Computed values

1. GaAl3N4 (space group P-4m2): PBEsol on HSE06 bands + SOC electron mobility (directional average, 300 K) 577.7 cm²/(V s), electron mobility in the ab plane at 300 K 523.3 cm²/(V s), electron mobility (∥ c, 300 K) 686.6 cm²/(V s), average electron mobility μe parallel to the strain plane at 300 K 523.3 cm²/(V s), electron mobility μ⊥ (perpendicular to the strained plane, T = 300 K) 686.6 cm²/(V s), μh (300 K, directional average) 34.04 cm²/(V s); vs experimental value: Al0.75Ga0.25N (alloy, P63mc): electron mobility 21.1 cm²/(V s) (film, 9.5e+18 carriers per cm³, n-type, Si-doped), electron mobility 26 cm²/(V s) (film, 5.6e+18 carriers per cm³, n-type, Si-doped), electron mobility 23.3 cm²/(V s) (film, 8.1e+18 carriers per cm³, n-type, Si-doped)
2. NaLi₂As (space group Fm3̄m): PBEsol on HSE06 bands + SOC electron mobility (directional average, 300 K) 137.8 cm²/(V s), μh (300 K, directional average) 59.79 cm²/(V s)
3. GeSi₅ (space group P3m1), ε_biax = -1.5% in the (0001) plane: PBEsol on HSE06 bands + SOC (remark: doubtful) electron mobility (directional average, 300 K) 993.4 cm²/(V s), average electron mobility μe parallel to the strain plane at 300 K 879.8 cm²/(V s), electron mobility μ⊥ (perpendicular to the strained plane, T = 300 K) 1221 cm²/(V s)
4. B4N3P (space group Cm), -0.5% biaxial strain in the (001) plane: PBEsol on HSE06 bands + SOC electron mobility (directional average, 300 K) 506.3 cm²/(V s), average electron mobility μe parallel to the strain plane at 300 K 519.6 cm²/(V s), electron mobility μ⊥ (perpendicular to the strained plane, T = 300 K) 479.8 cm²/(V s), μh (300 K, directional average) 401.7 cm²/(V s), hole mobility at 300 K averaged over directions in the strained plane 479.5 cm²/(V s)